Calculated properties

r2SCAN+rVV10 run on beryllium and hafnium co-doped GaN, rocksalt phase, at 8.33% and 8.33% of the cation sites, respectively, zero external stress, random alloy modelled by one Ga40Be4Hf4N48 SQS finished: effective coordination number of Ga = 5.8, mean bond length around Ga = 2.103 Å, effective coordination number of Hf = 5.9, mean bond length around Hf = 2.169 Å, effective coordination number of Be = 3.0, mean bond length around Be = 1.714 Å
r2SCAN+rVV10 run on rock salt GaN with Ca on 33.3% of the cation sites and Nb on 16.7% of the cation sites, stress-free, one quasi-random Ga24Ca16Nb8N48 cell finished: effective coordination number of Ga = 4.3, mean bond length around Ga = 2.040 Å, effective coordination number of Nb = 4.5, mean bond length around Nb = 2.043 Å, effective coordination number of Ca = 5.5, mean bond length around Ca = 2.417 Å